Simulation summary

| Crystal | Symmetry | System | Functional | Remark | Result |
|---|---|---|---|---|---|
| Be2Pb2PAs3 | C2 | - | DFT-HSE06 | - | density 6.372 g/cm³; mean distance to the nearest neighbour 2.326 Å; lattice constant a 12.63 Å; lattice constant b 5.627 Å; lattice constant c 5.624 Å; β of the conventional cell 116.2 ° |
| La4Ir3Cu | Pmm2 | neutral lanthanum-site vacancy (next to 4 Cu and 3 Ir), 32-atom cell, from the pure elements | DFT-HSE06 | doubtful: it includes the strain energy of another functional's geometry | formation energy 3.05 eV |